Computed values

At the DFT (PBEsol) level, Al₂Cu₂OS₃ in Pm (remark: doubtful: the cell and its end members may not have kept one structure) shows an alloy formation enthalpy from the R3̄m parent compounds CuAlO₂ and CuAlS₂ of 87.76 meV/atom.